First-principles data

The C_O–Mg_Hf center in ferroelectric orthorhombic HfO2 (charge state +1, 3-fold coordinated O site, C1 symmetry) was studied in r2SCAN, where its interatomic distance d_C–O from the defect C, averaged over 2 adjacent O atoms equals 1.408 Å and its net integrated spin magnetization equals 1 μB.